First-principles data

According to HSE06 hybrid DFT, Gd-doped polar orthorhombic ZrO2 (Pca2₁) with Gd on 18.8% of cation sites and charge-compensating vacancies on 4.69% of O sites (fully relaxed Zr26Gd6O61 supercell, one special quasi-random structure) (remark: not checked against measurements; the polar phase is strongly distorted; a more distorted form of the stress-free polar phase is lower; 4f levels left out) has a calculated band gap (counting any defect levels) of 5.0 eV.
According to r²SCAN+rVV10, Hf0.5Zr0.5O2:Al (6.25 cat%) in the monoclinic P21/c phase with compensating V_O on 1.56% of sites (polar-phase (111) in-plane lattice, ε_∥ = -1%, this phase in its lowest-energy epitaxial orientation, single quasirandom Hf15Zr15Al2O63 supercell) (remark: not checked against measurements; the monoclinic phase is strongly distorted) has a calculated band gap (counting any defect levels) of 4.6 eV.
At the r2SCAN meta-GGA level, wurtzite-type AlN with zinc substituted on 16.7% and zirconium on 16.7% of the cation sites ((0001) thin film under +3% biaxial strain, one quasirandom Al32Zn8Zr8N48 supercell) (remark: the same calculation in HSE06 missed its lab check) shows a calculated band gap (counting any defect levels) of 2.1 eV.
According to HSE06 on r²SCAN+rVV10 geometries, wurtzite-type AlN with magnesium substituted on 12.5% and silicon on 12.5% of the cation sites (fully relaxed Al36Mg6Si6N48 supercell, one special quasi-random structure) (remark: this method missed its lab check) has a calculated band gap (counting any defect levels) of 4.4 eV.
According to DFT (PBEsol), antipolar o-ZrO2 (Pbca) with uncompensated V_O on 3.12% of O sites (Zr32O62 cell at its equilibrium lattice parameters) (remark: not checked against measurements) has a calculated band gap (counting any defect levels) of 1.0 eV.
According to r²SCAN+rVV10, Mg-doped polar orthorhombic Hf0.5Zr0.5O2 (Pca2₁) with Mg on 3.12% of cation sites and charge-compensating vacancies on 1.56% of O sites (polar-phase (001) in-plane lattice, ε_∥ = -3%, this phase in its lowest-energy epitaxial orientation, single quasirandom Zr16Hf15MgO63 supercell) (remark: not checked against measurements) has a calculated band gap (counting any defect levels) of 4.1 eV.
According to r²SCAN+rVV10, the (110) 180° DW in the tetragonal phase of KNbO3 (at -3% biaxial strain perpendicular to the polar axis) (remark: not checked against measurements) has a calculated band gap (of a single domain, on the supercell's k-mesh) of 2.2 eV, a calculated band gap (with the walls, on the supercell's k-mesh) of 2.2 eV, a ΔE_VBM relative to a single domain of 0.01 eV and an E_c − E_c(single domain) of -0.01 eV.
According to HSE06 on r²SCAN+rVV10 geometries, germanium-doped ZrO2 in the polar Pca2_1 phase, Ge on 6.25% of cation sites (ε = -2% (biaxial), (111) film, Zr30Ge2O64 SQS supercell, uniform P reversal, oxygen moving across the cation planes via a Pbcm structure) has a calculated band gap (at the transition state) of 5.2 eV.
According to HSE06 on r²SCAN+rVV10 geometries, GaN:Zn,Nb (33.3 and 16.7 cat%, respectively), layered hexagonal structure with the layers fixed flat (fully relaxed Ga24Zn16Nb8N48 supercell, one special quasi-random structure) (remark: this method missed its lab check) has a calculated band gap (counting any defect levels) of 2.3 eV.
According to HSE06 on r²SCAN+rVV10 geometries, a stack of MoS2, WS2 and WS2 (bottom to top) in AbA CaC BcB stacking (stacking sequence read from the bottom up, capital letters denote anions, lattice-matched by strain) (remark: not checked against measurements) has a calculated band gap of 1.5 eV.
At the r²SCAN+rVV10 level, antipolar orthorhombic (Pbca) Hf0.5Zr0.5O2 with Al on 3.12% of the cation sites and Ta on 3.12% of the cation sites (stress-free, one quasi-random Hf15Zr15AlTaO64 cell) (remark: not checked against measurements) shows a calculated band gap (counting any defect levels) of 4.1 eV.
According to DFT (PBEsol), layered hexagonal (held flat) Al0.67Sc0.33N with Be on 12.5% of the cation sites and compensating vacancies on 4.17% of the N sites (stress-free, one quasi-random Al26Sc16Be6N46 cell) (remark: the same calculation in HSE06 missed its lab check) has a calculated band gap (counting any defect levels) of 0.7 eV.
At the HSE06 on r²SCAN+rVV10 geometries level, Al-doped polar orthorhombic HfO2 (Pca2₁) with Al on 6.25% of cation sites and charge-compensating vacancies on 1.56% of O sites ((001) film, -2% biaxial strain, Hf30Al2O63 SQS cell, homogeneous polarization switching with polar and spacer layers interchanged) shows a calculated band gap (at the transition state) of 5.6 eV.
According to HSE06 hybrid DFT, wurtzite Zn0.67Mg0.33O with Sn on 2.08% of the cation sites and compensating vacancies on 2.08% of the cation sites (stress-free, one quasi-random Zn30Mg16SnO48 cell) (remark: this method missed its lab check) has a calculated band gap (counting any defect levels) of 2.7 eV.
According to HSE06 on r²SCAN+rVV10 geometries, the tetragonal (P42/nmc) phase of Hf0.5Zr0.5O2 doped with La on 6.25% of cation sites, with 1.56% of the O sites vacant for charge compensation (polar-phase (001) in-plane lattice, ε_∥ = -3%, this phase in its lowest-energy epitaxial orientation, single quasirandom Hf15Zr15La2O63 supercell) (remark: not checked against measurements; the tetragonal cell is distorted, and is tetragonal only on average) has a calculated band gap (counting any defect levels) of 5.7 eV.
According to HSE06 on r²SCAN+rVV10 geometries, a bilayer of MoSSe (S-Mo-Se from the bottom) in AbA CaC stacking (sites labeled bottom to top, uppercase for anions and lowercase for cations) (remark: not checked against measurements) has a calculated band gap of 1.2 eV.